Computed values

compound	symmetry	case	functional	result
Au1 Ni5 Sn2	Amm2	-	GGA-PBEsol	density of states within about 0.2 eV of the Fermi level 0.601 states/eV per atom
ordered Ga0.75Al0.25As	Cm	+1% biaxial strain in the (001) plane	MACE-MPA-0 (machine-learned potential)	volume 23.8 Å³/atom